Simulation summary

AlInBaGe2 (P3m1) was studied in DFT-HSE06, where its elastic stiffness constant C33 equals 91.37 GPa, its elastic stiffness constant C44 equals 22.28 GPa, its VRH Poisson's ratio equals 0.249, its longitudinal sound speed in the polycrystalline material equals 4.167 km s⁻¹, its transverse sound velocity vt of the polycrystalline aggregate equals 2.409 km s⁻¹ and its Debye temperature (elastic) equals 266.1 K. strontium peroxide (SrO2) (C2/c) (pressurized to 7.5 GPa) was studied in DD-RSH-CAM, where its theoretical energy band gap equals 6.57 eV. AuAg3La (Imm2) was studied in DFT-HSE06, where its theoretical energy band gap equals 0.00 eV. Within DFT-r2SCAN, CoEuGe3 (I4mm) (remark: without LO-TO splitting) is found to have a highest optical phonon frequency at Γ of 290 cm^-1. molybdenum ditelluride (MoTe2) (P-6m2) (under biaxial strain of +3% in the (0001) plane) was studied in r²SCAN+rVV10, where its ΔE vs. the undeformed cell equals 20.74 meV per atom and its avg. in-plane stress (+ = tension) equals 3.835 GPa. Within DFT-HSE06, Lu2PtAl3 (R-3m) (remark: doubtful: it includes the strain energy of another functional's geometry) is found to have an E_f of -0.87 eV atom⁻¹. PbZnO2 (Pnma) (at 8 GPa) was studied in r²SCAN+SOC, where its volume equals 13.6 Å^3/atom. AuSr2As (R-3m) was studied in DFT-PBEsol (remark: without LO-TO splitting), where its highest optical phonon frequency at Γ equals 150 cm^-1. In3N2As (P3m1) was studied in WC, where its N(E) within ~0.2 eV of EF equals 0.156 states/eV per atom. Within DFT-r2SCAN, Sn3Ge3Se2Te4 (Cm) is found to have an E_f of -0.18 eV atom⁻¹. RhIrCaO6 (P312) (in the unit cell of BaIrRhO6) was studied in DFT-HSE06, where its N(E) within ~0.2 eV of EF equals 0.227 states/eV per atom, its spin polarisation of the electronic states near the Fermi level equals -100 % and its largest local magnetic moment (spin contribution) equals 1.198 μ_B. Within MACE-MPA-0+D3(BJ) (machine-learned potential), NaLa2TaS4O2 (P1) (remark: doubtful: the cell and its end members may not have kept one structure) is found to have a mixing energy relative to NaLa2TaO6 and NaLa2TaS6 in the R3 structure of -51.86 meV per atom. Within DFT-PBEsol, Bi2Ca2O7 (C2/m) is found to have a theoretical Eg (direct) of 1.123 eV. Sc3C2 (R-3m) (in the unit cell of Sc3N2) was studied in HISS, where its N(E) within ~0.2 eV of EF equals 0.238 states/eV per atom. Pb2HgICl3 (Cm) was studied in MACE-MPA-0 (machine-learned potential) (remark: doubtful: it relaxed to a cell whose proportions differ from the given one's by over 8%), where its transverse sound velocity vt of the polycrystalline aggregate equals 0.757 km s⁻¹ and its Debye temperature (elastic) equals 71.98 K. Within DFT-r2SCAN, CuGaSnSe4 (I-4) is found to have a volume of 25.1 Å^3/atom. indium monosulfide (InS) (Fm-3m) was studied in RPA@r²SCAN, where its relative total energy (R-3m phase taken as zero) equals 149.3 meV per atom. InCu2N (R-3m) was studied in r²SCAN+SOC, where its E_f equals 0.51 eV atom⁻¹. TaSc6SbO2 (Fm-3m) was studied in DFT-PBEsol, where its N(E) within ~0.2 eV of EF equals 1.168 states/eV per atom, its isotropic shear modulus μ (Hill approximation) equals 52.66 GPa, its Young's modulus (Voigt–Reuss–Hill average) equals 136.8 GPa, its elastic stiffness constant C11 equals 176.5 GPa, its elastic stiffness constant C12 equals 82.00 GPa and its elastic stiffness constant C44 equals 56.62 GPa. In the lab, unstrained MgSe (zinc blende, F-43m) shows a band gap of 4.05 eV (300 K). Within DD-RSH-CAM, magnesium selenide (MgSe) (F-43m) (in the unit cell of MgPo) is found to have a theoretical energy band gap of 2.89 eV. Within DFT-PBEsol, HgNa2SiS4 (I-42m) ([110] axis strained uniaxially by -3%) is found to have a lowest optical phonon frequency at Γ (imaginary shown as negative) of 39.80 cm^-1. Within rVV10, ZrSnS2Te2 (P3m1) (-1.5% uniaxial strain along [11-20]) is found to have an a of 3.912 angstrom, a unit-cell parameter c of 12.76 angstrom, a volumetric mass density of 5.247 g/cc, a mean NN distance of 2.734 angstrom, a minimum distance from Sn to its nearest neighbors of 2.664 angstrom and a longest Sn bond length in the first coordination shell of 2.976 angstrom. Within DFT-r2SCAN, NaAgGa2O4 (R-3m) (1 + 1 superlattice) is found to have an effective mass of electrons of 0.33 m_0. Al3PAsSb (P3m1) (under biaxial strain of +0.8% in the (11-20) plane) was studied in B3PW91, where its theoretical Eg (direct) equals 1.677 eV.